Cd1 Cs1 La1 Te3 in Cmcm, orthorhombic, neutral V_Cd defect, supercell of 36 atoms; HSE12; calculated widest gap near the Fermi level: 1.973 eV; calculated gap between filled and empty levels: 1.973 eV
Cu1 Ni3 Ti2 in P-3m1, trigonal, neutral Ni_Ti defect, supercell of 36 atoms; r2SCAN meta-GGA (remark: doubtful: the cell, or its vacuum, may be too small for this result); mean outward shift of the defect site's first shell of neighbours: -0.027 Å; largest shift of a host atom: 0.814 Å
C2 Mo1 N2 Zr3 in Cm, monoclinic, (010) face, 6.4 Å thin film; r2SCAN meta-GGA; work function: 3.09 eV
Bi1 O4 Y1 in C2/c, monoclinic; r2SCAN meta-GGA; volume: 13.2 Å³/atom
Au8 Cu2 Mn1, film with its surfaces parallel to the (110) planes, ca. 8 Å thick, in the ordered crystal's own setting, outermost Au sites occupied by Pd; GGA-PBEsol (remark: doubtful: the result may have an error that comes from the set-up or the analysis); largest spin moment on one atom: 4.049 μB
As1 B5 Ga3 N7 in R3m, rhombohedral; r2SCAN+D3(BJ); density of states within about 0.4 eV of the Fermi level: 0.060 states/eV per atom
ordered Mg0.25Zn0.75Se0.75Te0.25 in P3m1, trigonal; optB88-vdW; calculated widest gap near the Fermi level: 0.466 eV; calculated gap between filled and empty levels: 0.466 eV
Al1 Ir1 Li1 Ta1 in F-43m, cubic; PET-MAD-S 1.6 (machine-learned potential); lowest optical phonon at the zone centre (negative if imaginary): 171.0 cm⁻¹
Ag3 Mn1 Se4 in I-42m, tetragonal; r2SCAN meta-GGA; density of states within about 0.4 eV of the Fermi level: 0.590 states/eV per atom; spin polarisation near the Fermi level: 41.87 %; largest spin moment on one atom: 3.447 μB
Au1 Se4 Y5 in I4/m, tetragonal; r2SCAN meta-GGA; formation energy: -1.85 eV/atom
Ga5Al2As7 in Imm2, Si substituting for Ga (site 3 of 3), 1 in 10; r2SCAN+rVV10 (remark: doubtful); substitution energy: 1.70 eV
Mg1 Ni5 in Cmmm, orthorhombic, (010) face, 10.7 Å thin film; r2SCAN meta-GGA; magnetic moment: 0.51 μB/atom
Cr3 Hf2 N7 Ti2 in R3m, rhombohedral, C_N defect (site 6 of 7), x_C = 14.3%; r2SCAN meta-GGA (remark: doubtful); lattice constant a: 3.090 Å; lattice constant c: 50.62 Å; mean distance from the doped site to its 6 nearest neighbours: 2.098 Å; change in volume per atom: 1.102 %
Au4 Cu5 Zn1 in C2/m, monoclinic; GAM; density of states within about 0.2 eV of the Fermi level: 0.270 states/eV per atom
Ge1 Hg1 Se1 in P3m1, trigonal, (11-20) face, 9.8 Å thin film; GGA-PBEsol; ionization potential: 4.64 eV
Al1 Cu2 Sc4 Zn1 in R-3m, rhombohedral, (11-20) face, 4.6 Å thin film; r2SCAN+rVV10; density of states within about 0.2 eV of the Fermi level: 0.968 states/eV per atom